{"formula": "ErPtGe (erbium platinum germanide)", "sg": "Pnma, No. 62", "xc": "r²SCAN", "plasma frequency [eV]": 4.10, "rms Fermi velocity [×10⁵ m/s]": 5.68, "resistivity times mean free path [×10⁻¹⁶ Ω m²]": 17.7, "lowest plasma frequency [eV]": 3.51, "highest plasma frequency [eV]": 4.98, "resistivity times mean free path along best axis [×10⁻¹⁶ Ω m²]": 11.8}
{"formula": "K2MnSi4O10", "sg": "P-1", "xc": "r2SCAN+U", "magnetisation [T]": 0.24}
{"formula": "RbK2Mg2F7 (rubidium potassium magnesium fluoride)", "sg": "I4/mmm, No. 139", "xc": "r²SCAN", "electron mass (in the ab plane) [m_e]": 0.57, "electron mass (along c) [m_e]": 0.74}
{"formula": "cubic antiperovskite Sr3BiN", "xc": "r2SCAN+rVV10", "energy above hull [meV/atom]": 0.0, "cohesive energy [eV/atom]": 3.75, "density [g/cm³]": 5.74, "formation energy with spin-orbit coupling [eV/atom]": -1.094}
{"formula": "Nb-Cr-Al compound Nb5Cr4Al", "sg": "P4/mmm, No. 123", "xc": "r²SCAN", "remark": "metallic, and in good metals electrons carry most of the heat", "bulk over shear modulus": 3.38, "longitudinal sound speed [km/s]": 5.72, "transverse sound speed [km/s]": 2.64, "mean sound speed [km/s]": 2.97, "Debye temperature [K]": 357, "minimum lattice thermal conductivity [W/(m K)]": 0.99}
{"formula": "α-Cu(NO3)2", "xc": "r²SCAN", "elastic constant (C11) [GPa]": 67.2, "elastic constant (C12) [GPa]": 10.6, "elastic constant (C13) [GPa]": -6.1, "elastic constant (C22) [GPa]": 30.9, "elastic constant (C23) [GPa]": 11.6, "elastic constant (C33) [GPa]": 28.5}
{"formula": "Y-Rh-Zn compound Y3Rh7Zn2", "sg": "R-3m, No. 166", "xc": "r²SCAN", "electrons per atom (filled shells, Y 4d)": 2.0, "band centre from the Fermi level (filled shells, Y 4d) [eV]": -2.60, "electrons per atom (filled shells, Rh 4d)": 8.4, "band centre from the Fermi level (filled shells, Rh 4d) [eV]": -2.61, "electrons per atom (filled shells, Zn 3d)": 9.9, "band centre from the Fermi level (filled shells, Zn 3d) [eV]": -7.34}
{"formula": "C2H2Cs2N10", "sg": "P212121", "xc": "r2SCAN+rVV10", "electrons per atom (filled shells, H 1s)": 0.5, "band centre from the valence band top (filled shells, H 1s) [eV]": -7.67}